DFT results

| Formula | Space group | Theory | Result |
|---|---|---|---|
| RbBa4Sb3O | I4/mcm | r²SCAN+rVV10 shifted to the HSE06 gap | refractive index n (λ → ∞) 2.66; high-frequency relative permittivity 7.10; RI at 589 nm 3.27; birefringence in the long-wavelength limit 0.084; birefringence (λ = 589 nm) 0.137; direct-transition absorption onset at α = 1 × 10⁴ cm⁻¹ 2.02 eV |
| AgPdCl4 | P-1 | r²SCAN+rVV10 shifted to the HSE06 gap | refractive index n (λ → ∞) 2.72; high-frequency relative permittivity 7.38; RI at 589 nm 1.76; birefringence in the long-wavelength limit 1.270; birefringence (λ = 589 nm) 0.549; direct-transition absorption onset at α = 1 × 10⁴ cm⁻¹ 1.36 eV |
| Nd2ThPN5 | I4/mcm | r²SCAN shifted to the HSE06 gap | refractive index n (λ → ∞) 2.69; high-frequency relative permittivity 7.22; RI at 589 nm 2.87; birefringence in the long-wavelength limit 0.002; birefringence (λ = 589 nm) 0.020; direct-transition absorption onset at α = 1 × 10⁴ cm⁻¹ 2.35 eV |
| KLiBaZnF6 | F-43m | r²SCAN shifted to the HSE06 gap | refractive index n (λ → ∞) 1.51; high-frequency relative permittivity 2.27; RI at 589 nm 1.51; Abbe number V_d 100; direct-transition absorption onset at α = 1 × 10⁴ cm⁻¹ 9.49 eV; theoretical energy difference ΔE (absorption onset minus band gap) 1.21 eV |